Simulation summary

## TlGa3I4 [Cmmm]
r²SCAN results
non-SOC r2SCAN band gap: 1.59 eV

## WMn2P12 [C2/c]
r²SCAN results
non-SOC r2SCAN band gap: 0.12 eV

## AuO$_{3}$Sc [Cmmm]
r²SCAN results
non-SOC r2SCAN band gap: 1.00 eV

## C$_{16}$H$_{20}$N$_{2}$O [C2]
r²SCAN results
non-SOC r2SCAN band gap: 3.70 eV

## Rb2LiLuBr6 [Fm-3m]
r²SCAN results
non-SOC r2SCAN band gap: 4.89 eV

## Ga$_{2}$SSe$_{2}$ [Cc]
r²SCAN results
non-SOC r2SCAN band gap: 1.63 eV

## AcB$_{3}$Ca$_{4}$O$_{10}$ [Cm]
r²SCAN results
non-SOC r2SCAN band gap: 4.74 eV

## Rb2LiBP2 [C2/m]
r²SCAN results
non-SOC r2SCAN band gap: 2.01 eV